Crystal, Symmetry, Theory, Result
InNiScZn, No. 216, MACE-MPA-0 (machine-learned potential), wavenumber of the lowest-lying optical phonon at the Brillouin zone centre (negative if imaginary) 91.67 cm^-1
Al3AsBP3, No. 25, GFN1-xTB (tight binding), volume 18.9 Å³ per atom